Q: What does r²SCAN+rVV10 give for LaMg (111) on a Ti$_{3}$Al (0001) substrate?
A: The interfacial work of separation is 2.47 J/m^2, the shortest interatomic distance across the interface is 2.52 Å and the ΔΦ (LaMg relative to Ti$_{3}$Al) is -1.78 eV.

Q: What does r²SCAN+rVV10 give for AgScSe$_{2}$ (10-10) on an Au$_{2}$O$_{3}$ (100) substrate?
A: The interfacial work of separation is 2.60 J/m^2, the shortest interatomic distance across the interface is 1.82 Å and the interfacial dipole energy is -0.52 eV.

Task: estimate the r²SCAN+rVV10 result for Fm-3m SrS(100) on P21/c GeS2(001).
Answer: interfacial work of separation 0.26 J/m^2, shortest interatomic distance across the interface 3.24 Å and interfacial dipole energy -0.21 eV

Task: estimate the r²SCAN+rVV10 result for Sr (0001) on a PdCoO$_{2}$ (0001) substrate.
Answer: interfacial work of separation 4.73 J/m^2, shortest interatomic distance across the interface 2.22 Å and ΔΦ (Sr relative to PdCoO$_{2}$) -5.10 eV

Q: What does r²SCAN+rVV10 give for CuZn (110)/Al-terminated aluminium diboride-type AlB$_{2}$ (0001)?
A: The interfacial work of separation is 2.57 J/m^2, the work of adhesion (limited to the metal's work of cohesion) is 2.57 J/m^2, the contact angle θ is 54 deg and the equilibrium interfacial distance d$_{0}$ is 1.96 Å.

Q: What does r²SCAN+rVV10 give for hexagonal YSi$_{2}$ (11-20) on a NiAl (110) substrate?
A: The interfacial work of separation is 2.17 J/m^2, the shortest interatomic distance across the interface is 2.24 Å and the ΔΦ (YSi$_{2}$ relative to NiAl) is -1.11 eV.

Q: What does r²SCAN+rVV10 give for Cu$_{2}$CdSiTe$_{4}$ (001) on an As$_{2}$O$_{5}$ (100) substrate?
A: The interfacial work of separation is 1.16 J/m^2, the shortest interatomic distance across the interface is 1.91 Å and the interfacial dipole energy is -2.29 eV.

Q: What does r²SCAN+rVV10 give for SiTe$_{2}$ (10-10) on an AgScSe$_{2}$ (10-10) substrate (remark: this method failed a lab check: work of separation)?
A: The interfacial work of separation is 0.39 J/m^2.

Q: What does r²SCAN+rVV10 give for Pt (111)/MnP-type PtSi (111) (remark: this method failed its lab check)?
A: The interfacial work of separation is 3.56 J/m^2, the work of adhesion (limited to the metal's work of cohesion) is 3.56 J/m^2 and the contact angle θ is 46 deg.

Task: estimate the r²SCAN+rVV10 result for Fm-3m TiC(100) on Pnma PtSi(100).
Answer: interfacial work of separation 2.55 J/m^2, shortest interatomic distance across the interface 1.84 Å and ΔΦ (TiC relative to PtSi) -0.57 eV

Q: What does r²SCAN+rVV10 give for GaBO$_{3}$ (10-14) on a Sr$_{4}$P$_{2}$O (001) substrate?
A: The interfacial work of separation is 1.02 J/m^2, the shortest interatomic distance across the interface is 2.28 Å and the interfacial dipole energy is 0.42 eV.

Q: What does r²SCAN+rVV10 give for Cu$_{3}$Au (111)/wurtzite-type AlN (10−10) (remark: this method failed its lab check)?
A: The interfacial work of separation is 1.88 J/m^2, the work of adhesion (limited to the metal's work of cohesion) is 1.88 J/m^2 and the contact angle θ is 81 deg.

Task: estimate the r²SCAN+rVV10 result for Te (10-10) on a Ca$_{4}$Sb$_{2}$O (001) substrate.
Answer: interfacial work of separation 0.60 J/m^2, shortest interatomic distance across the interface 2.93 Å and interfacial dipole energy 0.81 eV

Q: What does r²SCAN+rVV10 give for Rh (100) on a TiAl$_{3}$ (001) substrate?
A: The interfacial work of separation is 6.48 J/m^2, the shortest interatomic distance across the interface is 2.45 Å and the ΔΦ (Rh relative to TiAl$_{3}$) is 0.94 eV.

Task: estimate the r²SCAN+rVV10 result for NdMg$_{2}$ (100) on an AlInAs$_{2}$ (100) [zincblende (110)] substrate (remark: this method failed a lab check: work of separation).
Answer: interfacial work of separation 2.19 J/m^2

Task: estimate the r²SCAN+rVV10 result for InN (10-10) on an AlGa$_{3}$N$_{4}$ (010) [wurtzite (11-20)] substrate.
Answer: interfacial work of separation 2.10 J/m^2, shortest interatomic distance across the interface 1.54 Å and interfacial dipole energy 0.03 eV